CuInP2S6-type monolayer of CuInP2Se6, in a form that is antipolar, with alternate rows of cells reversed, on the polar form's lattice by LDA (remark: not checked against measurements) -> energy relative to the polar form 22.5 meV per 10-atom cell